Calculated properties

crystal, symmetry, system, theory, remark, result
monoclinic HfO2, #14, "N_O–N_O pair, O sites with 3 Hf ligands, mean bond length 2.08 Å, and 3 Hf ligands, mean bond length 2.08 Å, net spin moment 1 μB when the charge is +1 and 0 μB when it is 0", DD-r²SCAN, it has rearranged away from the named sites; one charge is never the lowest (negative U); such values missed their lab check, "vertical luminescence energy for conduction-band electron capture, initial defect charge +1 1.89 eV; vertical electron photoionization energy of the defect in charge state 0 4.71 eV"
hexagonal La2O3, P-3m1, "Ni on La's site, net spin 2 μB at charge -1 and 1 μB at charge -2, in a metastable form at charge -1", r²SCAN, it has rearranged away from the named sites; the host also self-traps holes; such energies were too low in their lab check, "vertical emission energy for radiative capture of a hole by the defect in charge state -2 1.46 eV; E_opt (vertical), hole photoionization to the valence band from charge -1 3.58 eV"
monoclinic ZrO2, -, "N_i, overall spin moment 0 μB when the defect charge is +3, 1 μB when it is +2", r²SCAN, such energies were too low in their lab check, "vertical luminescence energy for conduction-band electron capture, initial defect charge +3 2.50 eV"
β-Si3N4, -, "P_Si–Ge_Si pair, net magnetization 1 μB (q = 0), 0 μB (q = -1), metastable geometry for q = -1", HSE, one charge is never the lowest (negative U); such energies were too low in their lab check, "vertical luminescence energy for conduction-band electron capture, initial defect charge 0 0.15 eV; vertical electron photoionization energy of the defect in charge state -1 3.18 eV; vertical emission energy for radiative capture of a hole by the defect in charge state -1 2.59 eV; E_opt (vertical), hole photoionization to the valence band from charge 0 5.61 eV"